{"formula": "dissociative electron ionisation of an isolated MoOCl₂ molecule giving neutral MoOCl, Cl⁺ and 2 outgoing electrons", "xc": "PBE0-D3(BJ)//ωB97X-D3(BJ)", "remark": "not checked against measurements", "thermodynamic energy threshold E_thr at 0 K [eV]": 17.35}
{"formula": "polar dissociation of an isolated ClCN molecule to CN⁻ and Cl⁺ by electron impact", "case": "parent molecule: cyanogen chloride", "xc": "CCSD(T)//ωB97X-D3(BJ)", "remark": "not checked against measurements", "thermodynamic energy threshold E_thr at 0 K [eV]": 13.35}
{"formula": "gas-phase dissociative electron attachment e⁻ + MgCl(OiPr) → MgCl + OiPr⁻", "xc": "B2GP-PLYP-D3(BJ)//ωB97X-D3(BJ)", "remark": "not checked against measurements", "thermodynamic energy threshold E_thr at 0 K [eV]": 2.34}
{"formula": "gas-phase negative ion formation via e⁻ + ReCl₄ → ReCl₃ + Cl⁻", "xc": "PBE0-D3(BJ)//ωB97X-D3(BJ)", "remark": "not checked against measurements", "thermodynamic energy threshold E_thr at 0 K [eV]": -0.24}
{"formula": "the gas-phase dissociative electron attachment e⁻ + Zr(NMe2)2(OH)2 → Zr(NMe2)2(OH)⁻ + OH", "xc": "ωB97M-V//ωB97X-D3(BJ)", "remark": "not checked against measurements", "thermodynamic energy threshold E_thr at 0 K [eV]": 5.30}
{"formula": "dissociative electron ionisation of an isolated SnCl(OH) molecule into Sn(OH)⁺, atomic chlorine and 2 outgoing electrons", "xc": "ωB97M-V//ωB97X-D3(BJ)", "remark": "not checked against measurements", "thermodynamic energy threshold E_thr at 0 K [eV]": 10.83}
{"formula": "the gas-phase dissociative electron attachment e⁻ + MoO2Br → MoOBr⁻ + O", "xc": "r2SCAN-D4//ωB97X-D3(BJ)", "remark": "not checked against measurements; a ground state's spin is unsure", "thermodynamic energy threshold E_thr at 0 K [eV]": 5.17}
{"formula": "gas-phase dissociative electron attachment e⁻ + IrCp(PH3) → Ir(PH3) + Cp⁻", "xc": "B2GP-PLYP-D3(BJ)//ωB97X-D3(BJ)", "remark": "not checked against measurements", "thermodynamic energy threshold E_thr at 0 K [eV]": 1.46}
{"formula": "gas-phase dissociative ionization e⁻ + InMe(OSiMe3) → InMe⁺ + OSiMe3 + 2 e⁻", "xc": "ωB97M-V//ωB97X-D3(BJ)", "remark": "not checked against measurements", "thermodynamic energy threshold E_thr at 0 K [eV]": 10.05}
{"formula": "gas-phase dissociative ionization e⁻ + MoMe → Mo + CH3⁺ + 2 e⁻", "xc": "r2SCAN-D4//ωB97X-D3(BJ)", "remark": "not checked against measurements", "thermodynamic energy threshold E_thr at 0 K [eV]": 12.10}
{"formula": "gas-phase dissociative electron attachment e⁻ + Ta(NtBu)(NMe2)2 → Ta(NMe2)2 + NtBu⁻", "xc": "PBE0-D3(BJ)//ωB97X-D3(BJ)", "remark": "not checked against measurements", "thermodynamic energy threshold E_thr at 0 K [eV]": 5.70}
{"formula": "the gas-phase dissociative ionization e⁻ + InCl(PH3) → In(PH3)⁺ + Cl + 2 e⁻", "xc": "ωB97M-V//ωB97X-D3(BJ)", "remark": "not checked against measurements", "thermodynamic energy threshold E_thr at 0 K [eV]": 9.70}
{"formula": "gas-phase dissociative electron attachment e⁻ + Te(SiMe3)Cl → Te(SiMe3)⁻ + Cl", "xc": "r2SCAN-D4//ωB97X-D3(BJ)", "remark": "not checked against measurements", "thermodynamic energy threshold E_thr at 0 K [eV]": 0.45}
{"formula": "gas-phase dissociative ionization e⁻ + guan → (CH3)2NC(N)NCH(CH3)2 + iPr⁺ + 2 e⁻", "case": "parent molecule: the neutral radical of the N,N'-diisopropyl-2-dimethylamidoguanidinato ligand", "xc": "ωB97M-V//ωB97X-D3(BJ)", "remark": "not checked against measurements", "thermodynamic energy threshold E_thr at 0 K [eV]": 10.33}
{"formula": "gas-phase dissociative ionization e⁻ + YCl2(NHMe) → YCl(NHMe)⁺ + Cl + 2 e⁻", "xc": "B2GP-PLYP-D3(BJ)//ωB97X-D3(BJ)", "remark": "not checked against measurements", "thermodynamic energy threshold E_thr at 0 K [eV]": 11.27}
{"formula": "the gas-phase ion-pair formation e⁻ + CCl3Br → CCl2Br⁺ + Cl⁻ + e⁻", "xc": "ωB97M-V//ωB97X-D3(BJ)", "remark": "not checked against measurements", "thermodynamic energy threshold E_thr at 0 K [eV]": 7.25}